Computed values

According to r2SCAN, Co 2p in L12 CoPt₃ (reference: CoTe2, in space group 164) has a ΔBE of 0.34 eV and an initial-state contribution to the core-level shift of 0.83 eV.